Within r2SCAN ΔSCF on r2SCAN+rVV10 geometries, a C atom (bonded to 3 H and Ga; one of 2 alike) of intact adsorbed GaMe3 on clean TiN(100) (at a coverage of 0.86/nm²) (remark: not checked against measurements) is found to have an initial-state part of the C 1s shift (relative to C bonded to 3 H and Ga in gaseous GaMe3, after adding the adsorbate-free surface's work function) of -0.17 eV.